First-principles data

Compound; Space group; System; Functional; Result
SnSi2Ge3; I-4m2, no. 119; +1.5% biaxial strain parallel to (001), zero out-of-plane strain; GGA-PBEsol; "mean distance to the nearest neighbour 2.476 Å; shortest distance from Si to its first shell of neighbours 2.447 Å; longest distance from Si to its first shell of neighbours 2.456 Å"
ordered InGa0.5Al0.5Se3; -; isolated sheet, +1.5% in-plane biaxial strain; GGA-PBEsol; "mean distance to the nearest neighbour 2.486 Å; height between the outermost atoms 3.569 Å; shortest distance from Se to its first shell of neighbours 2.338 Å; longest distance from Se to its first shell of neighbours 2.714 Å"
Sr2HfRuO6; C2/m, no. 12; +1% biaxial strain parallel to (100), zero out-of-plane strain; GGA-PBEsol; "mean distance to the nearest neighbour 2.110 Å; shortest distance from O to its first shell of neighbours 1.973 Å; longest distance from O to its first shell of neighbours 2.063 Å"
Ga3AlN4; P3m1; +3.6% shear strain between [0001] and [1-100]; GGA-PBEsol; "mean distance to the nearest neighbour 1.922 Å; shortest distance from Al to its first shell of neighbours 1.896 Å; longest distance from Al to its first shell of neighbours 1.927 Å"
CdGe2SnO5; P3m1, no. 156; fixed MgGe2SnO5 cell; rev-vdW-DF2; "mean distance to the nearest neighbour 2.093 Å; mean distance from the Cd site to its 3 nearest neighbours 2.074 Å"
FePt2Ni; Cmmm, no. 65; +2% biaxial strain parallel to (001), zero out-of-plane strain; GGA-PBEsol; "mean distance to the nearest neighbour 2.658 Å; shortest distance from Fe to its first shell of neighbours 2.658 Å; longest distance from Fe to its first shell of neighbours 2.755 Å"
Nb3Ir; Pm-3n, no. 223; +2.4% biaxial strain parallel to (001), zero out-of-plane strain; r²SCAN; "mean distance to the nearest neighbour 2.684 Å; shortest distance from Ir to its first shell of neighbours 2.891 Å; longest distance from Ir to its first shell of neighbours 2.946 Å"
HfNb2N3; P-3m1, no. 164; fixed HfZr2N3 cell; GGA-PBEsol; "mean distance to the nearest neighbour 2.261 Å; mean distance from the Nb site to its 6 nearest neighbours 2.269 Å"
CrTe2; -; sheet, +4% uniaxial strain in its plane, at right angles to a shortest lattice vector; GGA-PBEsol; "mean distance to the nearest neighbour 2.668 Å; height between the outermost atoms 3.284 Å; shortest distance from Cr to its first shell of neighbours 2.668 Å; longest distance from Cr to its first shell of neighbours 2.700 Å; transverse strain in the plane -2.183 %"
MnFe2; C2/m, no. 12; -2.4% biaxial strain parallel to (010), zero out-of-plane strain; GGA-PBEsol; "mean distance to the nearest neighbour 2.381 Å; shortest distance from Mn to its first shell of neighbours 2.385 Å; longest distance from Mn to its first shell of neighbours 2.428 Å"
InBN2; Cm, no. 8; under uniaxial strain of +3% in the [010] direction, other dimensions fixed; r²SCAN; "mean distance to the nearest neighbour 1.661 Å; shortest distance from N to its first shell of neighbours 1.471 Å; longest distance from N to its first shell of neighbours 1.572 Å"
α-titanium nitride bromide; -; under uniaxial strain of -4.5% in the [001] direction, other dimensions fixed; PBE+D3(BJ); "mean distance to the nearest neighbour 2.192 Å; shortest distance from N to its first shell of neighbours 1.997 Å; longest distance from N to its first shell of neighbours 2.005 Å"